Computed values

crystal; symmetry; case; theory; result
Pt-Pd-Bi compound PtPd9Bi2; P4/mmm, #123; substitutional Zn impurity at the Pd site (site 2 of 4), 1/18 substitution; PET-OMat-S (machine-learned potential); substitution energy -0.3 eV
AlGa5N4P2; R3, #146; -; HSE03; "computed widest gap near the Fermi level 1.185 eV; computed gap between filled and empty levels 1.185 eV"